Calculated properties

Compound	Symmetry	Case	Theory	Remark	Result	measured
NaNiO2	P21/c, no. 14	(010)-oriented surface, 6.0-Å-thick slab	PBEsol	-	ionization potential (IP) 3.9 eV	-
CoGe4Pt2	C2/m, no. 12	-	SevenNet-l3i5 (machine-learned potential)	-	bulk modulus B 127 GPa	-
purple gold (Al2Au)	-	Na replacing Al, 12.5% Na-doped	r2SCAN+SOC	-	density of states within about 0.4 eV of the Fermi energy 0.327 states/eV per atom	-
Au2CuSc3Zn3	P31m, no. 157	neutral interstitial H atom, 27-atom host supercell, chemical potentials taken from the elemental phases	PBEsol	-	defect formation energy -0.2 eV	-
InGa5Sb6	P2	Si substituting for Sb (next to 3 Ga and 1 In), 1 in 12	PBEsol	doubtful	substitutional energy 0.6 eV	-
Br3In	C2/m, no. 12	freestanding sheet, number of layers: 3	PBEsol+D3	-	cleavage energy 0.3 J m⁻²	-
Ag2Al4Cu3Ti	Cm, no. 8	(010)-oriented surface, 6.2-Å-thick slab	HSE06	-	work function 4.2 eV	-
C4CdInZn2Zr8	Imm2, no. 44	-	SevenNet-l3i5 (machine-learned potential)	-	volume 18 Å³ per atom	-
BaPt2Sc2	I4/mmm, no. 139	neutral Sc on the Ba site, 25-atom host supercell, chemical potentials taken from the elemental phases	PBEsol	-	defect formation energy 0.7 eV	-
PtSr3	P312, no. 149	K replacing Sr, sublattice concentration 1/18	PBEsol	-	density of states within about 0.4 eV of the Fermi energy 0.545 states/eV per atom	-
OsSc6Te2	P-62m, no. 189	I replacing Te, sublattice concentration 1/6	HSE06	doubtful: it includes the strain energy of another functional's geometry	substitutional energy 1.6 eV	-
AsHf2P	P63/mmc, no. 194	(11-20)-oriented surface, 9.2-Å-thick slab	HSE06	-	density of states within about 0.2 eV of the Fermi energy 0.319 states/eV per atom	-
CoAlCl6	-	Ge substituting for Co in a sheet, 1 in 4	PBEsol	doubtful	ionization potential (IP) 6.0 eV	-
Ta5MoC5	P1	-	PET-MAD-S 1.6 (machine-learned potential)	-	formation enthalpy -0.6 eV per atom	-
CHf4N	I41md, no. 109	(100)-oriented surface, 3.8-Å-thick slab	r2SCAN	-	average nearest-neighbor distance ⟨dNN⟩ 2.185 Å; slab thickness between the outermost nuclei 2.877 Å; separation of the closest pair of atoms 2.143 Å	-
CuNb3	P4/nmm, no. 129	neutral Cu vacancy, 32-atom supercell, Cu-rich conditions	HSE06	doubtful: it includes the strain energy of another functional's geometry	defect formation energy 1.6 eV	-
CrPt6Cu	Fm-3m	neutral Cr-on-Cu antisite, 32-atom cell, from the pure elements	LDA	doubtful: it includes the strain energy of another functional's geometry	defect formation energy -0.7 eV	-
Y3Sc4InN8	P-4m2	neutral Sc vacancy (site 1 of 3), 32-atom cell, from the pure elements	PBEsol	doubtful	defect formation energy 9.2 eV	-
N2PU2	P-3m1, no. 164	(10-11)-oriented surface, 5.8-Å-thick slab	optPBE-vdW	doubtful: the average over energy may be far from the value at the Fermi level itself, and can even change the other way	density of states within about 0.2 eV of the Fermi energy 1.546 states/eV per atom	-
Ti3VCN3	R3m	-	PET-OMAD-S (machine-learned potential)	-	formation enthalpy -1.6 eV per atom	-
BaO3Ti	C2/m, no. 12	(100)-oriented surface, 12.9-Å-thick slab	HSE06	-	conduction band minimum below the vacuum level 1.0 eV	BaO3Ti (P4mm): electron affinity 3.82 eV
MgRhZr	P4/nmm, no. 129	-	PBEsol	-	lowest zone-centre optic mode frequency (negative when imaginary) 91.95 1/cm	-
FePt4	I4/m, no. 87	-	PBEsol	-	volume 14 Å³ per atom	-
Rh4SiSnZn2	P4/mmm, no. 123	neutral Rh vacancy, 32-atom host supercell, chemical potentials taken from the elemental phases	MACE-MPA-0 (machine-learned potential)	-	defect formation energy 1.2 eV	-
O2SrZn	R-3m, no. 166	-	EV93	-	conduction-band effective mass 0.60 m_e	-
PtSe3TeTi	P3m1, no. 156	Sb replacing Pt, sublattice concentration 1/4	LDA	-	density of states within about 0.4 eV of the Fermi energy 0.509 states/eV per atom	-
MgNOSc	P4/mmm, no. 123	Y replacing Sc, sublattice concentration 1/8	SCAN	-	computed largest energy gap near the Fermi level 1.278 eV; computed HOMO-LUMO energy gap ΔEHL 1.278 eV	-
AsCaMn2N	Cmcm, no. 63	neutral Ca interstitial, 30-atom host supercell, chemical potentials taken from the elemental phases	LDA	doubtful: it includes the strain energy of another functional's geometry	defect formation energy 3.1 eV	-
Nd2O2S	P-3m1, no. 164	(11-20)-oriented surface, 3.9-Å-thick slab	PBEsol	-	conduction band minimum below the vacuum level 3.2 eV	-
Sc6Ag5Sn	-	(001) film, about 7 Å thick ({110} on the underlying cubic axes), with Cu for the outermost Ag	HSEsol	doubtful	density of states within about 0.2 eV of the Fermi energy 0.788 states/eV per atom	-
RhAuCuZn	F-43m	-	PET-OMAD-S (machine-learned potential)	-	VRH shear modulus G 37.09 GPa; polycrystalline Young's modulus (Hill) 103.9 GPa; stiffness matrix element C11 182.6 GPa; stiffness matrix element C12 171.4 GPa; stiffness matrix element C44 98.39 GPa; Poisson's ratio (Voigt–Reuss–Hill average) 0.401	-
chalcopyrite As2SiZn	-	Ni replacing Zn, sublattice concentration 1/8	r2SCAN	-	unit-cell edge length a 5.594 Å; unit cell dimension c 10.88 Å; ⟨dNN⟩ (dopant site, 4-fold coordination) 2.335 Å; volumetric strain based on volume per atom -0.950 %	-